Calculated properties

Within PBE, Co₂PBr (space group P6̄m2, no. 187) (-1.5% biaxial strain parallel to (0001), zero out-of-plane strain) is found to have an average nearest-neighbor distance of 2.332 angstrom, a shortest Br nearest-neighbour distance of 2.678 angstrom and a longest Br bond length in the first coordination shell of 2.678 angstrom.

Within r2SCAN, a sheet of TiBr2 (on the lattice of ZrBr2) is found to have an average nearest-neighbor distance of 2.607 angstrom, a separation of the outermost nuclei along the surface normal of 3.715 angstrom and an average nearest-neighbor distance at the 10-coordinate Ti site of 2.900 angstrom.

coesite (silica) (-4.5% biaxial strain parallel to (001), zero out-of-plane strain) was studied in PBEsol, where its average nearest-neighbor distance equals 1.599 angstrom, its shortest O nearest-neighbour distance equals 1.572 angstrom and its longest O bond length in the first coordination shell equals 1.618 angstrom.

A free-standing 2D crystal of ordered Ga₂Se₀.₅S₂.₅ (lattice fixed to that of Sc₄SeS₅) was studied in PBE (remark: doubtful), where its average nearest-neighbor distance equals 2.274 angstrom.

lonsdaleite (C) (space group P63/mmc) (+2% biaxial strain in the (0001) plane, other dimensions held) was studied in PBEsol, where its average nearest-neighbor distance equals 1.559 angstrom, its shortest C nearest-neighbour distance equals 1.559 angstrom and its longest C bond length in the first coordination shell equals 1.561 angstrom.

Within PBEsol, zinc metasilicate (space group Imm2, no. 44) (+2.4% uniaxial deformation along [100], cell otherwise fixed) is found to have an average nearest-neighbor distance of 1.842 angstrom, a shortest Zn nearest-neighbour distance of 2.002 angstrom and a longest Zn bond length in the first coordination shell of 2.025 angstrom.

MgSnO₂ (space group P6̄m2, no. 187) (lattice fixed to that of MgZnO₂) was studied in PBEsol, where its average nearest-neighbor distance equals 2.006 angstrom and its average nearest-neighbor distance at the 5-coordinate Sn site equals 2.060 angstrom.

LaScF6 (space group P-3m1) (on the lattice of LuScF6) was studied in PBE, where its average nearest-neighbor distance equals 2.148 angstrom and its average nearest-neighbor distance at the 8-coordinate La site equals 2.313 angstrom.

Within PBE, a free-standing 2D crystal of Bi₂SeTe₂ is found to have an average nearest-neighbor distance of 3.044 angstrom, a separation of the outermost nuclei along the surface normal of 7.431 angstrom, an a-axis length of 4.351 angstrom and an average nearest-neighbor distance at the 6-coordinate Bi site of 3.132 angstrom.

SrTaNb₂C₆ (space group Cm, no. 8) (-3.6% biaxial strain parallel to (010), zero out-of-plane strain) was studied in PBE, where its average nearest-neighbor distance equals 1.714 angstrom, its shortest Sr nearest-neighbour distance equals 2.639 angstrom and its longest Sr bond length in the first coordination shell equals 2.714 angstrom.

A free-standing 2D crystal of Al₆Se₅S was studied in r2SCAN, where its average nearest-neighbor distance equals 2.416 angstrom, its separation of the outermost nuclei along the surface normal equals 4.912 angstrom, its a-axis length equals 3.728 angstrom, its b equals 19.35 angstrom and its average nearest-neighbor distance at the 4-coordinate Al site equals 2.466 angstrom.

Within PBEsol, a sheet of CoCrCl6 (on the lattice of TiCrCl6) is found to have an average nearest-neighbor distance of 2.263 angstrom, a separation of the outermost nuclei along the surface normal of 2.492 angstrom and an average nearest-neighbor distance at the 6-coordinate Co site of 2.251 angstrom.

Within PBEsol, a free-standing 2D crystal of PbSn₃O₄ is found to have an average nearest-neighbor distance of 2.226 angstrom and a separation of the outermost nuclei along the surface normal of 2.442 angstrom.

Within PBE, W3MoO12 (space group Pmm2) (-2.4% biaxial strain in the (001) plane, other dimensions held) is found to have an average nearest-neighbor distance of 1.810 angstrom, a shortest W nearest-neighbour distance of 1.756 angstrom and a longest W bond length in the first coordination shell of 1.880 angstrom.

ordered Ga₀.₅Al₀.₅P₀.₅Sb₀.₅ (space group P3m1, no. 156) (shear strain of +1.12% between the [11̄00] and [0001] directions) was studied in PBEsol, where its average nearest-neighbor distance equals 2.449 angstrom, its shortest Sb nearest-neighbour distance equals 2.585 angstrom and its longest Sb bond length in the first coordination shell equals 2.642 angstrom.

SnGeSi (space group Imm2, no. 44) (+1.6% biaxial strain parallel to (100), zero out-of-plane strain) was studied in r2SCAN, where its average nearest-neighbor distance equals 2.512 angstrom, its shortest Sn nearest-neighbour distance equals 2.628 angstrom and its longest Sn bond length in the first coordination shell equals 2.779 angstrom.